{"formula": "gas-phase formation of SiClI₃ and HCl from SiCl₂I₂ and HI by protonolysis", "xc": "ωB97M-V//ωB97X-D3(BJ)", "remark": "this method missed its lab check on activation energies", "activation enthalpy ΔH‡ at 298 K for the singlet pathway from isolated reactants [kJ/mol]": 176.1}
{"formula": "gas-phase ligand exchange Cu(P(CH3)3)(acac) + SiH3N(CH3)2 → Cu(N(CH3)2)(P(CH3)3) + SiH3OC(CH3)(CHC(CH3)(O))", "case": "acac: acetylacetonate", "xc": "PW6B95-D3(BJ)//ωB97X-D3(BJ)", "remark": "not checked against measurements; the saddle lies below the separated products", "activation enthalpy ΔH‡ at 298 K for the singlet pathway from isolated reactants [kJ/mol]": 24.1}
{"formula": "gas-phase oxidative addition Ir(MeC(NMe)2)(CO)₂ + N₂H₄ → Ir(MeC(NMe)2)(NH₂)₂(CO)₂", "case": "Me-amd: N,N'-dimethylacetamidinate", "xc": "PBE0-D3(BJ)//ωB97X-D3(BJ)", "remark": "the same calculation in ωB97M-V missed its lab check on activation energies; spin-contaminated", "activation enthalpy ΔH‡ at 298 K for the singlet pathway from isolated reactants [kJ/mol]": 190.1}
{"formula": "the gas-phase protolysis ZrCl4 + PH3 → Zr(PH2)Cl3 + HCl", "xc": "r²SCAN-D4//ωB97X-D3(BJ)", "remark": "the same calculation in ωB97M-V missed its lab check on activation energies; the saddle lies below the separated products", "activation enthalpy ΔH‡ at 298 K for the singlet pathway from isolated reactants [kJ/mol]": 130.1}